- CsTlCl3 (space group Fm-3m), -2% biaxial strain in the (001) plane: DFT-PBE calculated band gap 0.75 eV; vs lab value: unstrained CsTlCl3 (perovskite): optical gap = 2.5 eV (approximate)